DFT results

DFT-PBEsol run on CrN₃NbV (I4mm, tetragonal), lattice parameters set to CrTiNbN₃ values (remark: doubtful) finished: net magnetic moment = 0.23 μB/atom
DFT (LDA) run on NbO₄V (P2₁/m, monoclinic) finished: net magnetic moment = 0.31 μB/atom
DFT-r2SCAN run on yttrium chromite (Pnma, orthorhombic), under uniaxial strain of +1.6% in the [100] direction, other dimensions fixed (remark: not the ground state) finished: net magnetic moment = 0.60 μB/atom
DFT-HSE06 run on AlCr (Fd3̄m, cubic) finished: net magnetic moment = 0.00 μB/atom
DFT-PBEsol run on Co₅Ir₂Pt₃ (P3m1, trigonal), +2.25% biaxial (0001) strain at constant perpendicular cell length finished: net magnetic moment = 0.97 μB/atom
AM05 run on Mn₂PdPt (Pmmm, orthorhombic) (remark: not the ground state) finished: net magnetic moment = 2.17 μB/atom
v2-sregTM run on AlCoIr (F4̄3m, cubic), up-up-down spin configuration finished: net magnetic moment = 0.24 μB/atom
SOGGA run on Fe-langasite Ba₃Fe₃O₁₄Si₂Ta, up-up-down spin configuration finished: net magnetic moment = 0.22 μB/atom
DFT-PBEsol run on CuFeGa₂Ir₂Ti₂ (P4̄m2, tetragonal) finished: net magnetic moment = 0.12 μB/atom
DFT-PBEsol run on CuNdNi₄ (Cmmm, orthorhombic), (001) in-plane biaxial strain of -1.5% (remark: doubtful: the run may have ended in a false, metastable or unconverged electronic or spin state) finished: net magnetic moment = 0.43 μB/atom
DFT-PBEsol run on Cu2MnSiSSe3 (Cm), on the lattice of Cu2CdSiSSe3 finished: net magnetic moment = 0.62 μB/atom
DFT-r2SCAN run on Ni₄Pd₅ (Immm, orthorhombic), collinear AFM, moments changing sign from one (100) plane to the next finished: net magnetic moment = 0.00 μB/atom
HSE03 run on Co₆FePd (Cmmm, orthorhombic) finished: net magnetic moment = 1.96 μB/atom
DFT-PBEsol run on Ir₂O₆Sr (P3̄1m, trigonal), +0.75% [0001] uniaxial strain finished: net magnetic moment = 0.15 μB/atom
WC run on Ba2RuZnO6 (Fm-3m) (remark: not the ground state) finished: net magnetic moment = 0.20 μB/atom
WC run on Al₂Mn (P4/mmm, tetragonal), lattice parameters set to MnGa₂ values finished: net magnetic moment = 0.41 μB/atom